[r2SCAN] Cs2Na2B10O17 (space group C2/c): electron density-of-states effective mass = 0.62 mₑ, conduction-band effective DOS at 300 K = 1.2e+19 cm⁻³, E_CB2 − E_CB1 = 0.88 eV, effective mass (holes) = 5.5 mₑ, mh* (DOS) = 5.3 mₑ, effective density of states at the valence band edge at 300 K = 3e+20 cm⁻³
[r2SCAN] CaY8 intermetallic (space group I4/mmm): ΔEf = 0.09 eV per atom
[r2SCAN] Ta3NbGa2B2 (tantalum niobium gallium boride) (space group P3m1): CIELAB lightness L* = 74, a* value = 1, b* value = 2, colour coordinate C* (CIELAB) = 3
[r2SCAN] V2Pt9In intermetallic (space group P4/mmm): indium 5p occupation number per atom = 2.1, indium 5p band centre (filled states only, Fermi level at zero) = -4.89 eV
[r2SCAN shifted to the HSE06 gap] AgCu2RuF8 (silver copper ruthenium fluoride) (space group P-1): principal index of refraction at λ = 589 nm with vibration direction 20° from c = 2.42, refractive index at 589 nm in a direction 40° from the b axis = 2.88, 589 nm refractive index along an indicatrix axis inclined at 47° to a = 4.87
[r2SCAN] YPdPtIn intermetallic (space group P-6m2): plasma frequency ωp = 4.76 eV, Fermi velocity vF (rms) = 5.56 ×10⁵ m/s, product of electrical resistivity ρ and carrier mean free path λ = 13.2 ×10⁻¹⁶ Ω m², smallest intraband plasma frequency = 3.74 eV, max. plasma freq. = 5.19 eV, electrical resistivity times electron mean free path (ρ·λ) for transport along the best axis = 11.2 ×10⁻¹⁶ Ω m²
[r2SCAN] CrCoAs (chromium cobalt arsenide) (space group Pnma) (remark: metallic, and in good metals electrons carry most of the heat): B/G = 1.88, P-wave velocity VP = 5.35 km s⁻¹, S-wave velocity VS = 2.99 km s⁻¹, Debye sound velocity vD = 3.32 km s⁻¹, θD = 418 K, κ_min = 1.1 W/m-K
[r2SCAN] Na4InIr3S8 (sodium indium iridium sulfide) (space group R-3m): average Na Bader charge = 0.86 e, average In Bader charge = 1.36 e, average Ir Bader charge = 0.60 e, average S Bader charge = -0.83 e
[r2SCAN+rVV10] Li2ScNpCl8 (lithium scandium neptunium chloride) (space group P2/m): saturation magnetization = 0.16 T
[r2SCAN] ordered Mg0.2Zn0.8Zr (space group P4/mmm): Zr 4d partial density of states at the Fermi level per eV per Zr atom = 0.35, Zn 3d partial density of states at the Fermi level per eV per Zn atom = 0.005
[r2SCAN] ordered Mg0.5Zn0.5In7 (space group P4/mmm): interband part of Im ε(ω) at a photon energy of 0.5 eV = 197, interband part of Im ε(ω) at a photon energy of 0.75 eV = 91, interband part of Im ε(ω) at a photon energy of 1 eV = 57, interband part of Im ε(ω) at a photon energy of 1.25 eV = 56, interband part of Im ε(ω) at a photon energy of 1.5 eV = 33, interband part of Im ε(ω) at a photon energy of 2 eV = 13
[r2SCAN+rVV10] Na2PuSn3Se6 (sodium plutonium tin selenide) (space group C2/m): ΔEf = -0.98 eV per atom
[r2SCAN] ZrVCr (space group Imma): slope of ln(magnetic moment) vs. ln(volume) = 3.88, inverse volume compressibility = 99.9 GPa
[r2SCAN] VCrB2 (space group Amm2): dNN(B–B) = 1.77 Å, shortest Cr–B bond length = 2.18 Å, shortest V–B bond length = 2.19 Å
[r2SCAN shifted to the HSE06 gap] LiLa3B2O8 (space group P-3m1): direct absorption edge (α = 1 μm⁻¹) = 5.81 eV, calculated excess of the optical onset over the energy gap = 0.15 eV, direct absorption edge (α = 10 μm⁻¹) = 5.99 eV, direct absorption coefficient at 589 nm = 0.00 per μm, ideal PCE at 0.5 μm absorber thickness (direct transitions only) = 0.0 %
[r2SCAN shifted to the HSE06 gap] NaLuRuH6 (sodium lutetium ruthenium hydride) (space group F-43m): refractive index extrapolated to infinite wavelength = 2.22, clamped-ion dielectric permittivity ε(∞) = 4.93, real refractive index (589 nm) = 2.29, Abbe value = 26, direct absorption edge (α = 1 μm⁻¹) = 4.15 eV, calculated excess of the optical onset over the energy gap = 0.10 eV